We ran r2SCAN+rVV10 on ZnAl₂O₄ (110) grown on NbFeSb (110) and found that its W_sep is 2.11 J/m^2, its shortest interatomic distance across the interface is 1.93 Å and its interfacial dipole is 0.534 eV.
We ran r2SCAN+rVV10 on Tl (0001) grown on TiCoSb (100) and found that its shortest interatomic distance across the interface is 2.57 Å and its interfacial dipole is -0.0619 eV.
When Al (100) grown on AgScO₂ (011̄2) is calculated with r2SCAN+rVV10 (remark: this method failed a lab check: work of separation), the W_sep is 1.84 J/m^2.
When Im-3m V(100) on P63mc AlN(10-10) is calculated with r2SCAN+rVV10 (remark: this method failed a lab check: work of separation), the W_sep is 2.79 J/m^2.
When Pd (110) grown on ZnGeAs₂ (110) is calculated with r2SCAN+rVV10, the shortest interatomic distance across the interface is 2.42 Å and the interfacial dipole is 0.0114 eV.
When TaNi₂ (001) grown on MgO (100) is calculated with r2SCAN+rVV10 (remark: this method failed a lab check: work of separation), the W_sep is 0.909 J/m^2.
When YSi (111) grown on ZnF₂ (110) is calculated with r2SCAN+rVV10 (remark: this method failed a lab check: work of separation), the W_sep is 1.45 J/m^2.
When KH (100) grown on CuInS₂ (110), coincidence cell 2 is calculated with r2SCAN+rVV10, the W_sep is 0.769 J/m^2, the shortest interatomic distance across the interface is 1.78 Å and the interfacial dipole is -2.59 eV.
When PdTe₂ (0001) grown on Ir₂P (111) is calculated with r2SCAN+rVV10, the W_sep is 2.03 J/m^2, the shortest interatomic distance across the interface is 2.52 Å and the work function difference (PdTe₂ minus Ir₂P) is -0.164 eV.
We ran r2SCAN meta-GGA on a (031)-oriented surface of CaCd₂ (Imma, no. 74) and found that its specific surface energy is 0.7 J/m^2.
We ran r2SCAN+rVV10 with HSE06 band edges on the AlInN₂ (010) [wurtzite (10-10)]/ZnO (101̄0) heterojunction and found that its valence band offset Ev(AlInN₂) − Ev(ZnO) is 0.705 eV and its conduction band offset Ec(AlInN₂) − Ec(ZnO) is 0.698 eV.
We ran r2SCAN with hybrid band edges on the a-Ti₀.₈Nb₀.₂O₂.₁/4H-SiC interface (remark: a learned potential made the glass; this method failed a lab check: barrier for electrons) and found that its electron tunneling barrier is -0.322 eV.
When Fm-3m ZrO2(111) on R-3 YI3(0001) is calculated with r2SCAN+rVV10 with HSE06 band edges, the valence band offset Ev(ZrO₂) − Ev(YI₃) is -0.537 eV and the conduction band offset Ec(ZrO₂) − Ec(YI₃) is 1.08 eV.
When the RuP₂ (010)/FeAs₂ (010) heterojunction, coincidence cell 3 is calculated with r2SCAN+rVV10 with HSE06 band edges, the valence band offset Ev(RuP₂) − Ev(FeAs₂) is 0.0259 eV and the conduction band offset Ec(RuP₂) − Ec(FeAs₂) is -0.252 eV.
When Mn₅Ge₃ (0001) grown on Bi₂Ru₂O₇ (111) is calculated with r2SCAN+rVV10, the W_sep is 2.58 J/m^2, the shortest interatomic distance across the interface is 1.83 Å and the work function difference (Mn₅Ge₃ minus Bi₂Ru₂O₇) is -0.921 eV.
When a LaCu₂ (101̄1) contact to InPO₄ (011) is calculated with r2SCAN+rVV10 with HSE06 band edges (remark: this method failed a lab check: a barrier's change between two metals on one substrate), the electron Schottky barrier is 1.02 eV and the hole Schottky barrier is 3.51 eV.